Calculated properties

LaZr8 [I4/mmm, No. 139] by GGA-PBEsol (remark: without LO-TO splitting) → highest-frequency Γ mode without LO–TO splitting 170 1/cm
Pd13Sn2 [P-1] by PET-OMat-S (machine-learned potential) (remark: without LO-TO splitting) → highest-frequency Γ mode without LO–TO splitting 193 1/cm
Mn2VS4 [C2/m, No. 12] by SevenNet-l3i5 (machine-learned potential) (remark: without LO-TO splitting) → highest-frequency Γ mode without LO–TO splitting 317 1/cm
GaAl2AsSb2 [Cm, No. 8] by GGA-PBEsol (remark: without LO-TO splitting) → highest-frequency Γ mode without LO–TO splitting 340 1/cm
MnFe5Al6 [Cmmm, No. 65] by GGA-PBEsol (remark: without LO-TO splitting) → highest-frequency Γ mode without LO–TO splitting 392 1/cm
CoNi2 [I41/amd] by MEAM (force field) (remark: without LO-TO splitting) → highest-frequency Γ mode without LO–TO splitting 315 1/cm
Zr3W3N4 [C2, No. 5] by MACE-MPA-0 (machine-learned potential) (remark: without LO-TO splitting) → highest-frequency Γ mode without LO–TO splitting 471 1/cm
CsLiTeCl6 [P312, No. 149] by GGA-PBEsol (remark: without LO-TO splitting) → highest-frequency Γ mode without LO–TO splitting 304 1/cm